Calculated properties

orthorhombic PbSeS in Pmn21, no. 31 by PET-OMat-S (machine-learned potential) → formation energy -0.3 eV per atom